Computed values

[PBEsol on HSE06 geometries] hexagonal lanthanum oxide, O self-interstitial, charge +1, spin 1/2, about Ci symmetry, nucleus: La with 7 O at 2.36 to 2.73 Å, 4.73 Å from the atom with the most spin, mean of 2 alike (remark: this charge is never the stable one; the isotropic part lacks core polarization): isotropic HFCC for lanthanum-139 = 0.73 MHz, axial component T of the ¹³⁹La A-tensor (A∥ = a_iso + 2T) = 2.27 MHz
[ωB97M-V//ωB97X-D3(BJ)] gaseous Hf(NMe2)2(NEtMe), name: bis(dimethylamido)(ethylmethylamido)hafnium (remark: not checked against measurements; more diffuse functions might bind the anion more): EA_ad = 0.12 eV, vertical detachment energy of the anion = 0.17 eV
[optB88-vdW//rev-vdW-DF2] MoO2I adsorbed on Mo(321) (remark: the same calculation in rev-vdW-DF2 missed its lab check on binding energies; some starts fell apart, so it may be short-lived): adsorption free energy in the harmonic approximation at 200 °C and 10 Pa = -5.26 eV, adsorption free energy in the harmonic approximation at 300 °C and 10 Pa = -4.96 eV, adsorption free energy in the harmonic approximation at 400 °C and 10 Pa = -4.65 eV
[r²SCAN] (40-43) twin boundary in WC-type WC (remark: not checked against measurements): grain-boundary energy γ_GB = 3.666 J m⁻², interface excess volume per area = 0.23 Å
[PBEsol] orthorhombic GeHfRh (No. 62), crystal structure from r2SCAN, cell edges b, a, c in order of increasing length: ballistic-limit conductance per cross-sectional area, current crossing the (001) plane = 0.495 ×10¹⁵ S/m², ballistic-limit conductance per cross-sectional area, current crossing the (100) plane = 0.378 ×10¹⁵ S/m², ballistic-limit conductance per cross-sectional area, current crossing the (010) plane = 0.465 ×10¹⁵ S/m², ballistic-limit conductance per cross-sectional area, current crossing the (110) plane = 0.445 ×10¹⁵ S/m², ballistic-limit conductance per cross-sectional area, current crossing the (101) plane = 0.443 ×10¹⁵ S/m², ballistic-limit conductance per cross-sectional area, current crossing the (011) plane = 0.485 ×10¹⁵ S/m²
[r2SCAN+rVV10] pyridine adsorbed on α-quartz SiO2(0001) with 9.7 geminal silanols per nm², intact molecule, surface coverage 0.70 nm^-2: adsorbate net charge from Bader analysis = 0.09 e, vacuum-level change caused by the adsorbate = -0.72 eV
[HSE06-D3(BJ)//r2SCAN+rVV10] bare tetragonal SrTiO3(001), SrO-ended, etch step *OH + *OH → *O + H2O(g) (H2O forming from OH and a neighbouring OH; once the site has reacted with 2 HCl), 1.21 nm² cell (remark: not checked against measurements; a higher saddle may lie on the way; the initial surface may have a lower form; the saddle covers only a later part of the step): E_a = 0.51 eV, overall activation barrier including product desorption (maximum energy increase from any state to a subsequent one) = 1.54 eV
[r2SCAN+rVV10] Zn/1H-WSe2 monolayer with one upper-face Se monovacancy (one Zn atom, no substrate) (remark: this method missed its lab check): E_b at the lowest-energy site, relative to the free atom (positive = bound) = 0.89 eV, energy at the top of the pass-through barrier, relative to the atom far from the sheet = 3.19 eV, most favorable site energy measured from bulk zinc = 0.79 eV, transition-state energy for passing through the sheet, relative to bulk Zn = 4.88 eV, ΔE_min (ref. adatom on pristine sheet) = -0.71 eV, transition-state energy of through-layer migration, adatom on the pristine layer as reference = 3.38 eV
[CCSD(T)//ωB97X-D3(BJ)] dissociative electron ionisation of an isolated CoCl(OH) molecule giving neutral Co(OH), Cl⁺ and 2 outgoing electrons (remark: not checked against measurements): E_th (thermochemical, 0 K) = 17.48 eV
[LC-ωPBE-D3(BJ)/SMD//B3LYP-D4] Ge-Ge scission by OH⁻(aq) (Ge model cluster: Ge(GeH3)(OH)2-GeH3), with 3 extra explicit water molecules and 1 M etchant, via an associative route (remark: this method missed its lab check): reactant-complex free energy at 25 °C, referenced to the free reactants = 17.9 kJ mol⁻¹, ΔG_TS1 referenced to the separate reactants (Ge–O bond making and H transfer, T = 25 °C) = 44.9 kJ mol⁻¹, free energy of intermediate 1 (adduct) at 25 °C with respect to the separated reactants = 38.1 kJ mol⁻¹, Gibbs energy change from the separated reactants to transition state 2 (Ge–Ge bond scission) at 25 °C = 79.1 kJ mol⁻¹, Gibbs energy of the 2nd intermediate with respect to the infinitely separated reactants at 25 °C (bond ruptured, new group attached to the centre) = 67.1 kJ mol⁻¹, ΔG(separated reactants → H-transfer TS3) at 25 °C = 87.2 kJ mol⁻¹
[RPBE//rev-vdW-DF2] Ir(acac)(CO)2 adsorbed on Ir(111) precovered with 7.4 O per nm², 1.61 nm² cell, acac: acetylacetonate (remark: the same calculation in rev-vdW-DF2 missed its lab check on clean surfaces): adsorption energy, with more negative values meaning stronger binding = 0.80 eV, adsorption energy relative to that on the clean surface (positive = destabilized) = 1.77 eV
[HSE06-D3(BJ)//r2SCAN+rVV10] Cl-terminated Si(100)-(2×1), one Cl per surface dimer atom, reaction Si2H6 → SiH2(SiH3)* + H* (opening one of the surface's Si-Si bonds), A = 1.18 nm² per cell (remark: not checked against measurements): reaction energy with the products still adsorbed, referenced to the separated reactants = 0.52 eV
[HSE06 on r2SCAN geometries] amorphous 1:3:6 indium-gallium-zinc oxide, H atom (neighbours Ga at 1.60 Å (which has 3 O), Zn at 1.91 Å (3 O); nearest O at 2.45 and 2.60 Å) at interstitial H (charge -1; as H on metal; nearest metals Ga at 1.6 Å, Zn at 1.9 Å, Zn at 2.6 Å, Ga at 2.7 Å and Ga at 3.1 Å) (remark: such values missed their lab check, which had only other elements; a learned potential made the glass; usually not the lowest form at this charge): C_Q(²H) = 0.076 MHz, quadrupolar asymmetry parameter η_Q = 0.06
[r2SCAN-D4//ωB97X-D3(BJ)] unimolecular decomposition of TaCl2(OH)(g) to TaCl(OH)(g) and Cl(g) (remark: not checked against measurements; a ground state's spin is unsure): BDE(0 K) = 4.96 eV
[r2SCAN+rVV10//rev-vdW-DF2] Ni(CH3N(CH3)CH2C(CH3)O)/Ni(111) (remark: the same calculation in rev-vdW-DF2 missed its lab check): formation energy relative to Ni(s), CH4(g), H2O(g), NH3(g) and H2(g) = 5.10 eV
[B2GP-PLYP-D3(BJ)//ωB97X-D3(BJ)] unimolecular decomposition of TiHF3(g) to TiF3(g) and H(g) (remark: not checked against measurements): BDE(0 K) = 2.31 eV
[ωB97M-V//ωB97X-D3(BJ)] the gas-phase oxidative addition NiCl2 + H2 → NiH2Cl2 (remark: this method missed its lab check on transition metals' reaction enthalpies; a species has a lower, rearranged form; a species is a high-lying quintet, not what would really form): heat of reaction ΔH at 298 K = 404.9 kJ mol⁻¹, molar Gibbs energy change on reaction at 100 °C and a pressure of 1 bar = 431.0 kJ mol⁻¹, molar Gibbs energy change on reaction at 200 °C and a pressure of 1 bar = 437.7 kJ mol⁻¹, molar Gibbs energy change on reaction at 300 °C and a pressure of 1 bar = 444.2 kJ mol⁻¹, molar Gibbs energy change on reaction at 400 °C and a pressure of 1 bar = 450.5 kJ mol⁻¹
[HSE06+D3(BJ)//r2SCAN+rVV10] 2-atom silver cluster on an unsupported MoS2 monolayer with one out of 16 upper-layer S atoms missing, most stable configuration found, no reaction with the surface (remark: the same calculation in r2SCAN+rVV10 missed its lab check; each separated part has a vacancy of its own; a much lower form may have been missed; the flat form isn't level): −E_form per atom of the adsorbed cluster, relative to isolated adatoms (positive = stable) = -0.85 eV, adatom detachment energy (one atom, final state an isolated adatom) = -1.69 eV
[r2SCAN-D4//ωB97X-D3(BJ)] gas-phase EI fragmentation NbOCl + e⁻ → [NbO]⁺ + Cl + 2e⁻ (remark: not checked against measurements): E_th (thermochemical, 0 K) = 12.00 eV
[ωB97X-D3(BJ)] gaseous LaCl3(AsH3)⁺, doublet, cation of: (arsine)trichlorolanthanum: La–Cl interatomic distance (central atom to ligand) = 2.582 Å, r(La-As) = 3.246 Å, smallest angle between La–As and La–Cl bonds at the same La atom = 60 degrees, θ_max(As–La–Cl) = 61 degrees, smallest Cl–La–Cl valence angle = 97 degrees, widest angle at lanthanum between two La–Cl bonds = 98 degrees
[r²SCAN] tetragonal IrSi3Y (No. 107), r²SCAN geometry: ballistic-limit conductance per cross-sectional area, current crossing the (001) plane = 0.369 ×10¹⁵ S/m², ballistic-limit conductance per cross-sectional area, current crossing the (100) plane = 0.355 ×10¹⁵ S/m², ballistic-limit conductance per cross-sectional area, current crossing the (110) plane = 0.359 ×10¹⁵ S/m², ballistic-limit conductance per cross-sectional area, current crossing the (101) plane = 0.374 ×10¹⁵ S/m², ballistic-limit conductance per cross-sectional area, current crossing the (111) plane = 0.362 ×10¹⁵ S/m²
[r²SCAN] cubic titanium carbide (No. 225), 1/2[1-10](110) slip, 3% out-of-plane tensile strain, with work against the resulting constant stress counted in the energy (remark: not checked against measurements): unstable stacking-fault energy, relaxed only along the normal = 1827 mJ/m², u_max/u_slip on the γ-line, with relaxation only perpendicular to the slip plane = 0.5, theoretical shear strength from the maximum slope of the γ-surface slip path, with relaxation only perpendicular to the slip plane = 20.53 GPa
[CCSD(T)//ωB97X-D3(BJ)] GaI⁻ + Br dissociation channel of electron attachment to an isolated GaBrI molecule (remark: not checked against measurements): E_th (thermochemical, 0 K) = 1.09 eV
[RPBE//rev-vdW-DF2] CH3CH2CH3* on Si-terminated t-MoSi2(112) (remark: the same calculation in rev-vdW-DF2 missed its lab check): adsorption energy, with more negative values meaning stronger binding = 0.16 eV, energy of formation from CH4(g) and H2(g) = 1.76 eV
[r2SCAN+rVV10] tetragonal HfO2:Si (P42/nmc, Si at 18.8% of cations), cell and ions relaxed to zero stress, single Hf26Si6O64 SQS cell (remark: not checked against measurements; the tetragonal cell is distorted, and is tetragonal only on average): minimum pseudocubic lattice parameter = 4.962 Å, pseudocubic lattice parameter b_pc, with a_pc ≤ b_pc ≤ c_pc = 5.008 Å, longest pseudocubic axis = 5.207 Å
[r2SCAN + Landauer transport] substitutional S on the Ni site at the Σ5(210)[001] symmetric tilt grain boundary of CsCl-type NiAl, with 2.73 solute atoms per square nanometre (remark: this method missed its lab check on pure metals' clean boundaries; the solute changed the boundary's structure; may not be converged): RA_doped − RA_clean = 0.376 fΩ m², resistance-area product = 1.19 fΩ m², mean reflection coefficient for electrons = 54.8 %, G/A (Landauer) = 0.4596 ×10¹⁵ S/m²
[ωB97X-D3(BJ)] gaseous Sb(SiMe3)2⁺, singlet, cation of: bis(trimethylsilyl)antimony (remark: a ground state's spin is unsure): net Hirshfeld charge on the Sb atom = 0.30 e, least positive Hirshfeld charge on one trimethylsilyl ligand = 0.26 e, most positive Hirshfeld charge on one trimethylsilyl ligand = 0.44 e
[r2SCAN ΔSCF] InGaZnO4 (amorphous, low density, 4.75 g/cm³), O atom (neighbours Zn at 1.96 Å (which has 4 O), In at 2.28 Å (5 O), In at 2.30 Å (6 O), In at 2.31 Å (3 O); 3.04 Å from the defect) at an O vacancy holding one H (charge -1; as H on metal; the missing O was bonded to 2 In and 1 Zn; nearest metals In at 1.4 Å, In at 2.4 Å, Zn at 2.6 Å, Ga at 3.1 Å and In at 3.7 Å) (remark: not checked against measurements; a learned potential made the glass; metals trap two of the electrons, and in HSE06 such forms are almost never as stable as charge +1; without the cell's charged background, about 0.2 eV higher per unit of positive charge): E_B(O 1s) − ⟨E_B(O 1s, defect-free film)⟩ = -0.84 eV
[HSE06 on r2SCAN geometries] amorphous 4:2:3 indium-gallium-zinc oxide, O atom (bonded to 1 Ga and 3 Zn at 1.82 to 2.46 Å), pristine structure from quench run 5 (remark: such values missed their lab check; a learned potential made the glass): nuclear quadrupole coupling constant C_Q of ¹⁷O = -4.06 MHz
[optB88-vdW//rev-vdW-DF2] formation of cyclo[C(CHCH3)CHCHCHCH]* and OH* from adsorbed ethylcyclopentadienyl and O* on Ru(0001) (remark: not checked against measurements): reaction energy for separately adsorbed reactants and products = 0.13 eV
[transition-state theory on ωB97M-V//r2SCAN+rVV10] non-crystalline Al2O3 with 7.2 surface OH groups per square nanometer, tricarbonyl(trimethylenemethane)ruthenium adsorbed on a full inhibitor layer of (dimethylamino)trimethylsilane (bound by SiMe3(NMe2) + H* → SiC3H9* + C2H7N; 2.7 per nm²), A = 1.11 nm² per cell (remark: not checked against measurements; one patch of a glass that a learned potential made; the slab has a lower form; with estimated vibrations): Arrhenius activation energy of molecular desorption at 250 °C = 0.60 eV, 150 °C rate constant for desorption as the intact molecule, as log10(k/s⁻¹) = 10.4, 250 °C rate constant for desorption as the intact molecule, as log10(k/s⁻¹) = 11.8, 350 °C rate constant for desorption as the intact molecule, as log10(k/s⁻¹) = 12.7
[HSE06+D3(BJ)] O dangling bond (backed by one Hf) with F in place of the O near the interface of amorphous HfO2 on monolayer WS2, distance from interface 1 into the amorphous HfO2: 2.0 Å (remark: one site in one model; shallow levels aren't counted): stable charge state across the band gap of monolayer WS2 = 0.00 e